* HfTiO4 (I-4m2), +2% uniaxial strain along [001], other dimensions held: DFT-PBE energy relative to the unstrained cell 3.428 meV/atom, uniaxial stress, positive in tension 4.122 GPa
* Ca2TiSiO6 (Fm-3m), +2.4% uniaxial strain along [001], other dimensions held: rigid-ion Morse (force field) energy relative to the unstrained cell 4.870 meV/atom, uniaxial stress, positive in tension 5.967 GPa
* K3NbO8 (I-42m), +2.4% biaxial strain in the (100) plane: DFT-r2SCAN energy relative to the unstrained cell 3.068 meV/atom, mean in-plane stress, positive in tension 1.644 GPa
* α2-Ti3Ga, under biaxial strain of +1.5% in the (0001) plane: DFT-PBE energy relative to the unstrained cell 4.659 meV/atom, mean in-plane stress, positive in tension 3.185 GPa
* Si3GeO8 (Pmmm), +1% uniaxial strain along [100]: PET-OMat-S (machine-learned potential) energy relative to the unstrained cell 1.312 meV/atom, uniaxial stress, positive in tension 4.926 GPa
* HfNbO4 (#141), under biaxial strain of +0.75% in the (100) plane: DFT-PBE energy relative to the unstrained cell 1.933 meV/atom, mean in-plane stress, positive in tension 4.058 GPa
* MgZnSe2 (R3m), +1.5% uniaxial strain along [11-20]: DFT-PBEsol energy relative to the unstrained cell 0.952 meV/atom, uniaxial stress, positive in tension 0.835 GPa
* KNaGeF6 (#216), under biaxial strain of -1.5% in the (001) plane: DFT-PBE energy relative to the unstrained cell 1.960 meV/atom, mean in-plane stress, positive in tension -1.193 GPa
* zincblende InP (#216), under uniaxial strain of -0.5% in the [110] direction: DFT-PBE energy relative to the unstrained cell 0.172 meV/atom, uniaxial stress, positive in tension -0.417 GPa
* Ga3Al2PAs4 (#160), under uniaxial strain of -2% in the [0001] direction: DFT-PBE energy relative to the unstrained cell 3.807 meV/atom, uniaxial stress, positive in tension -2.587 GPa
* M'-type YTaO4, under uniaxial strain of +1.6% in the [100] direction: MACE-MPA-0+D3(BJ) (machine-learned potential) energy relative to the unstrained cell 2.333 meV/atom, uniaxial stress, positive in tension 3.779 GPa
* GaAl2B3N6 (#8), under uniaxial strain of +1.5% in the [100] direction: SevenNet-0+D3(BJ) (machine-learned potential) energy relative to the unstrained cell 2.030 meV/atom, uniaxial stress, positive in tension 5.166 GPa
* RbLaF4 (#166), under biaxial strain of -0.8% in the (0001) plane: DFT (LDA) energy relative to the unstrained cell 1.141 meV/atom, mean in-plane stress, positive in tension -1.026 GPa
* cubic BaTiO3, under biaxial strain of -2.4% in the (001) plane: rigid-ion Morse (force field) energy relative to the unstrained cell 10.42 meV/atom, mean in-plane stress, positive in tension -5.633 GPa
* NiSb2 (Pnnm), -1.6% biaxial strain in the (010) plane: PET-MAD-S 1.6 (machine-learned potential) energy relative to the unstrained cell 5.583 meV/atom, mean in-plane stress, positive in tension -2.665 GPa
* Sr2HfFeO6 (Fm-3m), +1.6% biaxial strain in the (001) plane, other dimensions held: DFT-PBEsol (remark: doubtful) energy relative to the unstrained cell 7.933 meV/atom, mean in-plane stress, positive in tension 6.683 GPa